Computed values

Compound  Space group  System  Functional  Remark  Result
3-layer stack of MoSi2N4 in AbBcBbA BcCaCcB CbBaBbC stacking  -  registry given bottom first, anions in caps  HSE06 on r2SCAN+rVV10 geometries  not checked against measurements  calculated band gap 2.24 eV
hydroxylated monoclinic HfO2(-111) (2.3 terminal OH and 2.3 bridging OH per nm²) with adsorbed TaF5  -  adsorbed as the whole molecule, 0.76 per square nanometre  r2SCAN+rVV10  partly dissociated, with a bond stretched by over 18%; distant slab atoms move, so it may depend on the cell's size; a bond of the surface opens  shortest bond from adsorbate F to surface Hf 2.10 Å; shortest bond from adsorbate Ta to surface O 2.01 Å; shortest hydrogen bond (O-H···F, from the surface's H to the acceptor) 1.86 Å; largest change in Ta-F bond length on adsorption 0.352 Å
Si44O66 model of amorphous SiOₓ with x = 1.5  -  reaction Si-O + H2O → Si-OH + H-O of one molecule with one Si-O bond, attack at the Si of one SiO4 unit, 1.63 Å bond picked for low final-state energy, leaving O shared by 2 Si with a bridging angle of 153°  rev-vdW-DF2 on r2SCAN+rVV10 geometries  the same calculation in r2SCAN+rVV10 missed its lab check on reaction energies; the glass is a bond-switching model  reaction energy (from the free gas and the empty glass, negative if favourable) -0.33 eV
α-SnO  P4/nmm  Cu on Sn's site  DD-RSH-CAM  -  distance from the Cu atom to its nearest neighbour, O (charge 0) 1.94 Å; displacement of the Cu atom from the lattice site (charge 0) 0.82 Å
ordered Hf0.5Zr0.5O2  Pc  cobalt dopant on a hafnium site, spin-polarized, total moment 4 μB at charge state -1 and 3 μB at charge state -2  HISS  this method missed its lab check  transition level above valence band (-1/-2) 2.23 eV; transition level below conduction band (-1/-2) 4.26 eV
amorphous Si3N4  -  reaction Si-N + NH3 → Si-NH2 + H-N of one molecule with one Si-N bond, at one 1.8 Å bond picked for a low transition state, with the attacked Si bonded to 4 N, and the leaving N to 3 Si at angles of 114° and 115° to the bond, in the product  r2SCAN+rVV10  a learned potential made the glass; other bonds change too; the attacked bond doesn't fully break  Bader charge of the attacked Si 3.06 e; Bader charge of the leaving N -2.02 e; Bader charge of the molecule's N -1.70 e; Bader charge of the transferred H 0.46 e
6-atom ruthenium cluster on the (111) surface of copper  -  prior to any reaction with the substrate  r2SCAN+rVV10  this method missed its lab check; its magnetic state differs between methods  energy of the heaped or upright form less the flat-lying form 0.46 eV
clean Ir(111) surface  -  surface Ir atom (bonded to 9 Ir, and to B of the adsorbate; 0.1 Å above the adsorbate-free surface's top heavy atom; one of 2 alike) beside the adsorbed product of the step BCl3 → BCl2* + Cl*, adsorbed at a surface density of 0.98 × 10¹⁴ per cm²  r2SCAN ΔSCF on r2SCAN+rVV10 geometries  its lab check passed, but had no case like this; the product may have lower forms  core-level Ir 4f7/2 binding energy (from the Fermi level, calibrated to one measured line) 60.29 eV; core-level Ir 4f7/2 binding-energy shift (relative to the substrate's own line) -0.52 eV; initial-state part of the Ir 4f7/2 shift (relative to the substrate's own line) -0.63 eV; final-state (screening) part of the Ir 4f7/2 shift (relative to the substrate's own line) 0.11 eV